Calculated properties

According to r2SCAN meta-GGA, an Os dopant on a Cd site (Os_Cd) in zinc-blende CdTe (#216) (M_tot = 2 μ_B at q = 0, M_tot = 3 μ_B at q = -1) (remark: the spin is unsure; such barriers missed their lab check, and real ones can be far lower) has a ΔEb for electron capture, q = 0 (classical, from potential energy curves along the configuration coordinate) of 0.03 eV, a non-radiative electron-capture barrier by Marcus theory, starting from charge state 0 of 0.03 eV and a Marcus barrier for hole capture in charge state -1 of 1.22 eV.

At the HSE06 hybrid DFT level, a Fe dopant on a Hf site (Fe_Hf) in ordered Hf0.5Zr0.5O2 (#7) (M_tot = 6 μ_B at q = 0, M_tot = 5 μ_B at q = -1) (remark: the same atoms are lower as another defect; the spin is unsure; the host also self-traps holes; from an extrapolated curve; such barriers missed their lab check, and real ones can be far lower) shows a height of the crossing point above the initial-state minimum in the configuration coordinate diagram, hole capture at q = -1 of 0.02 eV and a Marcus barrier for hole capture in charge state -1 of 0.02 eV.

At the r2SCAN meta-GGA level, a Na dopant on a Ga site (Na_Ga) in beta-Ga2O3 (#12) (at the Ga site with 6 O neighbors (average distance 2.00 Å), spin moment 0 μB in the 0 charge state and 1 μB in the -1 charge state) (remark: the spin is unsure; one vibration describes it poorly; the host also self-traps holes; from an extrapolated curve; such barriers missed their lab check, and real ones can be far lower) shows a height of the crossing point above the initial-state minimum in the configuration coordinate diagram, hole capture at q = -1 of 0.10 eV.

At the HSE06 hybrid DFT level, a gallium–nitrogen divacancy (V_Ga–V_N) in wurtzite GaN (M_tot = 2 μ_B at q = +2, M_tot = 1 μ_B at q = +1) (remark: the carrier moves to other atoms on the way, and a lower barrier may exist; the carrier changes its orbital on the way; such barriers missed their lab check, and real ones can be far lower) shows a height of the crossing point above the initial-state minimum in the configuration coordinate diagram, hole capture at q = +1 of 0.08 eV and a Marcus barrier for hole capture in charge state +1 of 0.03 eV.